Calculated properties

r2SCAN+rVV10 predicts that RuRh₄Al₅ (P4/mmm, #123) has an E_form of -1.1 eV per atom.

PET-MAD-S 1.6 (machine-learned potential) gives Ga₄AsSb₃ (Amm2, #38) an E_form of -0.3 eV per atom.

hybrid DFT (HSE06) gives NbTi₂AlB (P4/mmm, #123) an E_form of -0.4 eV per atom.

PET-OMAD-S (machine-learned potential) gives TiMo₂GaC₂ (P6₃/mmc, #194) an E_form of -0.5 eV per atom.

rVV10 gives Ti₆ZnGa (Pm-3, #200) an E_form of -0.2 eV per atom.

DFT-PBEsol gives TiW₂N₃ (R32, #155) an E_form of -1.0 eV per atom.

SevenNet-0 (machine-learned potential) gives Ir₂PdSi₂ (P4/mbm, #127) an E_form of -0.6 eV per atom.

DFT (r2SCAN) gives RuCu (P4mm) an E_form of 0.2 eV per atom.

DFT-PBEsol gives AgCu2 (I4/mcm) an E_form of 0.4 eV per atom.

MACE-MPA-0 (machine-learned potential) gives Lu4Ir2AgAuC2 (I4/mmm) an E_form of -0.7 eV per atom.

BEEF-vdW gives KRh₂P₂ (I4/mmm, #139) an E_form of -0.7 eV per atom.

DFT-PBEsol predicts that BiSbS2O2 (Cmcm) has an E_form of -0.8 eV per atom.

PBEsol+SOC predicts that CsSnH (P2₁/m, #11) has an E_form of -0.3 eV per atom.

revTPSS gives SbInF₆ (R-3, #148) (remark: doubtful: it includes the strain energy of another functional's geometry) an E_form of -2.3 eV per atom.

DFT (r2SCAN) predicts that BaCaZn₂Ge₂ (P-3m1, #164) has an E_form of -0.6 eV per atom.

hybrid DFT (HSE06) predicts that Nb₂MoRu₄Ag (P4/mmm, #123) has an E_form of -0.1 eV per atom.

PET-OMat-S (machine-learned potential) gives Nb₂Ni₃RhAl₆ (I4mm, #107) an E_form of -0.6 eV per atom.

DFT (r2SCAN) predicts that AuCuIn₄ (P4/mmm, #123) has an E_form of -0.2 eV per atom.

AM05 predicts that TiNbMoIr (F-43m, #216) has an E_form of -0.5 eV per atom.

optB86b-vdW gives LaTiSi (P4/nmm, #129) an E_form of -0.6 eV per atom.

GAM predicts that Li₄CaBi₂ (R-3m, #166) (remark: doubtful: it includes the strain energy of another functional's geometry) has an E_form of -0.3 eV per atom.

PET-OMAD-S (machine-learned potential) predicts that MgTiRhIn (F-43m, #216) has an E_form of -0.4 eV per atom.

DFT (LDA) predicts that NiPdIn₄ (P4/mmm, #123) (remark: doubtful: it includes the strain energy of another functional's geometry) has an E_form of -0.3 eV per atom.

hybrid DFT (HSE06) predicts that WHfS2Se2 (R3m) (remark: doubtful: it includes the strain energy of another functional's geometry) has an E_form of -1.0 eV per atom.